Calculated properties

HSE06 hybrid DFT gives the In(Zn)–Ag(Zn) center in ZnO (charge +1, spin 1/2, about C1 symmetry, nucleus: Ag with 4 O at 2.06 to 2.38 Å, part of the defect and with the most spin) (remark: transition-metal guests' couplings missed their lab check; the orbital term is left out, and may be large) a principal ¹⁰⁷Ag hyperfine value (smallest in size) of 8.56 MHz, a principal ¹⁰⁷Ag hyperfine value (middle in size) of 46.9 MHz, a principal ¹⁰⁷Ag hyperfine value (largest in size) of 106 MHz and a core-polarization part of the isotropic ¹⁰⁷Ag hyperfine coupling of 16.3 MHz.